3C-silicon carbide [No. 216], point defect Ag_Si, 3C polytype, charge +1, spin 1, about C3v symmetry, nucleus: Si with 4 C at 1.88 to 1.89 Å, 1.88 Å from the atom with the most spin, mean of 3 alike
functional: HSE06 hybrid DFT
remark: the isotropic part lacks core polarization
²⁹Si HFC Axx (principal value of smallest magnitude): 9.96 MHz
²⁹Si hyperfine parameter A2 (principal values ordered by magnitude): 10.0 MHz
largest-magnitude principal value of the ²⁹Si hyperfine tensor: 10.4 MHz

diamond cubic silicon, Te_Si-Te_Si associate, charge +1, spin 1/2, about C3v symmetry, nucleus: Si with 4 Si at 2.36 Å, 4.48 Å from the atom with the most spin, mean of 3 alike
functional: HSE06 hybrid DFT
remark: probably depends on the cell's size; the isotropic part lacks core polarization
²⁹Si HFC Axx (principal value of smallest magnitude): -18.7 MHz
²⁹Si hyperfine parameter A2 (principal values ordered by magnitude): -18.9 MHz
largest-magnitude principal value of the ²⁹Si hyperfine tensor: -19.0 MHz